[DFT (r2SCAN)] (1-11)-oriented Ga2Mn surface (P-1): surface energy γ = 0.82 J m⁻²
[DFT (r2SCAN)] (11-20)-oriented ordered In0.5Ga0.5As0.5P0.5 surface (R3m): surface energy γ = 0.55 J m⁻²
[DFT (r2SCAN)] (110)-oriented WThB4 surface (Cmmm): surface energy γ = 2.20 J m⁻²
[DFT (r2SCAN)] CaIr2Ge2 (I4/mmm), (001) surface: surface energy γ = 1.03 J m⁻²
[DFT (r2SCAN)] Sr3SnS4 (Pmmm), (001) surface: surface energy γ = 0.39 J m⁻²
[DFT (r2SCAN)] (20-1)-oriented PbNaRbO3 surface (C2/c): surface energy γ = 0.56 J m⁻²
[r2SCAN+rVV10] (001)-oriented ZnBa2Se3 surface (Pnma): surface energy γ = 0.56 J m⁻²
[DFT (r2SCAN)] (110)-oriented Pd5NaSi2 surface (Immm): surface energy γ = 1.23 J m⁻²
[DFT (r2SCAN)] PbZrO4 (I41/a), (112) surface: surface energy γ = 1.08 J m⁻²
[DFT (r2SCAN)] (0001)-oriented SrGeTeO6 surface (P312): surface energy γ = 1.05 J m⁻²
[r2SCAN+rVV10] Li2BeI4 (I-4), (105) surface: surface energy γ = 0.26 J m⁻²
[r2SCAN+rVV10] (0001)-oriented SrKCl3 surface (R-3): surface energy γ = 0.22 J m⁻²